Simulation summary

Within DFT (r2SCAN), silver(I) tellurite (Ag$_{2}$TeO$_{3}$) (P2$_{1}$/c, #14) is found to have a shortest distance between two atoms of 1.886 Å.